DFT results

With HSE06 ΔSCF on r2SCAN+rVV10 geometries, we obtain for an F atom (bonded to S, and to Hf of the surface) of intact adsorbed SF4 on a-HfO2 with OH coverage of 6.7 nm⁻² (θ = 0.84 nm⁻²) (remark: not checked against measurements; one small patch, and a learned potential made the glass) a ΔBE(F 1s) vs. F bonded to S at 1.66 Å in SF4(g) of -2.70 eV.
Calculations on a Ru atom (in O3Ru; bonded to 3 O, and to Ge of the surface) of reacted RuO4 (split into O2Ru (on Ge and Si), O (on Si) and O (on Ge and Si)) on Si0.5Ge0.5(100) with every Si–Ge dimer saturated by OH (on Si) and H (on Ge), adjacent dimers in a row oppositely oriented (θ = 0.82 nm⁻²) with r2SCAN ΔSCF on r2SCAN+rVV10 geometries (remark: its lab check passed, but had no case like this; one random arrangement of the alloy; its calibration, in a metal, may not carry over; other products may be lower; less sure, as electrons probably drifted into a level that the hole pulls down; less sure for a transition metal in a compound) yield a Ru 3d5/2 binding energy (referenced to the vacuum level of the adsorbate-free surface, calibrated to one measured line) of 285.84 eV.
Calculations on vacancy-mediated Ta diffusion in Ru-Ti compound RuTi (space group Pm-3m) (from Ta_Ru plus V_Ru, ground-state pair has Ta moved to the Ti sublattice, rich-limit chemical potentials from the elements or vanishing vacancy formation energy, competing compounds neglected) with PBEsol on r2SCAN geometries (remark: the same calculation in r2SCAN missed its lab check; an upper bound; diffusion in real samples may be far faster) yield a Q with thermal equilibrium vacancies (Ru-rich limit) of 6.88 eV and a Q with thermal equilibrium vacancies (Ti-rich limit) of 5.37 eV.
Calculations on an isolated 1.13 nm thick (110) slab of cobalt silicide (CoSi2) (space group Fm-3m) (6 atomic layers thick, top surface covered by an ordered nitrogen overlayer at 5 atoms nm⁻²) with PBEsol on rescaled r2SCAN geometries (remark: not checked against measurements) yield an E_ads per N atom (vs. ½ N2, negative = exothermic, ZPE excluded) of 0.02 eV.
Calculations on an In atom (bonded to 6 O; 3.60 Å from the defect) at interstitial H (charge -1; as H on metal; nearest metals In at 1.9 Å, In at 1.9 Å, In at 2.5 Å, In at 3.1 Å and In at 3.4 Å) in amorphous indium zinc oxide with an atomic In:Zn ratio of 2:1 with HSE06 on r2SCAN geometries (remark: such values missed their lab check, which had only other elements; a learned potential made the glass; the structure isn't a minimum in HSE06; usually not the lowest form at this charge; includes a lasting rearrangement of the glass; the sign means little, as η is near 1) yield a C_Q(¹¹⁵In) of -165 MHz.
Calculations on N_O defect near the interface between amorphous Al2O3 and the amorphous InGaZn4O7 beneath it (2.2 Å from interface 1 in a-InGaZn4O7, coordinated by 4 Zn) with HSE06 (remark: one site in one model; a metastable level; includes a wider rearrangement of the stack; not converged with the cell's size; this method missed its lab check) yield an ε(+3/+2) − E_VBM, a-InGaZn4O7 of 1.22 eV, an energy from the +3/+2 transition level up to the amorphous InGaZn4O7 CBM of 1.26 eV, an ε(+3/+2) − E_VBM, a-Al2O3 of 1.01 eV and an energy from the +3/+2 transition level up to the amorphous Al2O3 CBM of 4.43 eV.
Calculations on the recoil ejection of SiI from the surface of Si(100)-(2×1):H surface (one H per dimer atom) after substitution of I for H at 3.4 sites/nm² (COM kick to SiI along the outward normal, 3 Si-Si bonds to slab, group's Si at depth 2.27 Å from topmost atom, A_cell = 1.18 nm², T = 0 K) with r²SCAN (remark: Bader's method divides the host's own bonds unreliably) yield an atoms-in-molecules (AIM) charge on the kicked Si before the impulse of 0.38 e and a mean Bader charge ⟨q_Si⟩ of its bonding partners before the recoil of 0.26 e.
Calculations on the V_N–I complex in titanium aluminum nitride (TiAlN2) (space group I41/amd) (I with 3 Al + 3 Ti + 10 N neighbours) with r²SCAN yield a smallest ħω of the three localized I modes in a rigid host lattice of 27 meV, an intermediate ħω of the three localized I modes in a rigid host lattice of 31 meV and a highest vibrational mode energy ħω of I (host atoms fixed) of 34 meV.
Calculations on [As(C6H4O2)2(OH)2]⁻ in aqueous solution (octahedral, singlet, ligand bound by 4 phenolic O; ligand, in any protonation state: catecholate) with B3LYP-D4/C-PCM with no outer waters yield a shortest bond length from As to the ligand's phenolic O of 1.871 Å, a longest bond length from As to the ligand's phenolic O of 1.908 Å and a r(As-OH) of 1.804 Å.
With HSE06, we obtain for O-site F complexed with Ge-site Hf in quartz-type GeO2 (charge 0, spin 1/2, about C1 symmetry, nucleus: F with 1 Hf at 1.97 Å, part of the defect, 2.41 Å from the atom with the most spin) (remark: this charge is never the stable one; in a test radical the isotropic part was over 25% off the all-electron value) a ¹⁹F hyperfine A-tensor eigenvalue with the smallest absolute value of 295 MHz, a principal value of A(¹⁹F) with the second-largest magnitude of 298 MHz, a ¹⁹F hyperfine A-tensor eigenvalue with the largest absolute value of 785 MHz and a core spin-polarization component of the ¹⁹F isotropic HFCC of -108 MHz.
With r2SCAN with HSE06 band edges, we obtain for Fe in an interstitial position in MgAl2O4 spinel (space group Fd-3m) (remark: a lower state may be missing) a lower limit of the stable charge states of -1 e.
With DD-PBE0 on HSE06 geometries, we obtain for C-site B complexed with Si-site Ge in 4H-SiC (space group P63mc) (4H polytype, charge +1, spin 1, on the hexagonal site of Si and the quasi-cubic site of C, about C1 symmetry, nucleus: C with 4 Si at 1.89 to 1.90 Å, 3.04 Å from the atom with the most spin) (remark: the ground state is unsure) a carbon-13 contact hyperfine coupling of 6.42 MHz, a dipolar part of the ¹³C hyperfine interaction, (A∥ − A_iso)/2 of 5.39 MHz and a spin density integrated over the atom's Voronoi cell of 0.111 electrons.